r²SCANh gives HfGe53 (F-43m) a volume of 23 Å³ per atom.